Computed values

At the r2SCAN on r2SCAN+rVV10 geometries level, a free-standing (001) film of 6 cation layers cut from tetragonal (P42/nmc) HfO2 (indexed on a 3.6 × 3.6 × 5.2 Å cell, in-plane lattice relaxed, with areas as cut, bare) (remark: not checked against measurements; the film left that phase as it relaxed, and what it became depends on the search) shows a slab energy in excess of the bulk crystal divided by the total area of both surfaces of 0.933 J/m^2, an excess energy over the monoclinic bulk crystal (space group P21/c) of 394.1 meV per cation and an abs(E<sub>vac</sub>(top face) − E<sub>vac</sub>(bottom face)) of 0.00 eV.

At the r2SCAN+rVV10 level, a substrate-free ZrO<sub>2</sub> film with a thickness of 8 cation layers, cut parallel to the (011) plane of the polar Pca21 crystal (polar axis c, with 2 × (F⁻ added on the positive face and O replaced by F on the negative face) per 38 Å² cell) (remark: not checked against measurements; includes the effect of the field from its faces' net charge; it may have no barrier to the lower form; only metastable) shows a surface excess energy per unit area, averaged over the top and bottom surfaces and referenced to the crystal and free HF and H<sub>2</sub>O at 0 K of 0.747 J/m^2, a relative energy (references: monoclinic P21/c bulk, free HF and free H<sub>2</sub>O, 0 K) of 255.3 meV per cation and an E − E<sub>min</sub> (E<sub>min</sub>: lowest energy found for this film) of 8 meV per cation.

According to r2SCAN+rVV10, a free-standing (111) film of 5 cation layers cut from polar orthorhombic (Pca21) Hf0.5Zr0.5O2 (polar axis c, Hf and Zr in alternate planes, with 4 × (O added as a peroxide) on each face per 45 Å² cell) (remark: not checked against measurements; includes the effect of the field from its faces' net charge) has a surface excess energy per unit area relative to the parent crystal and gaseous O<sub>2</sub> at 0 K, averaged over both sides of 2.319 J/m^2, an excess energy over the bulk monoclinic (P21/c) polymorph and free O<sub>2</sub> molecules at 0 K of 695.7 meV per cation and an energy to add oxygen from O<sub>2</sub> to the adsorbate-free film as peroxide, per added atom (negative if downhill) of 0.465 eV.